{"formula": "Pd2In", "sg": "Pnma, No. 62", "xc": "RPBE", "remark": "not checked against measurements", "Fermi surface area summed over both spins [Å⁻²]": 22.4, "mean Fermi velocity [×10⁵ m/s]": 6.59, "density of states at the Fermi level [states/(eV atom)]": 0.449}
{"formula": "Lu2Ni2In", "sg": "Cmmm, No. 65", "case": "in the setting with a < b", "xc": "DFT-PBEsol", "remark": "not checked against measurements", "Fermi surface area summed over both spins [Å⁻²]": 23.3, "mean Fermi velocity [×10⁵ m/s]": 5.81, "density of states at the Fermi level [states/(eV atom)]": 0.500}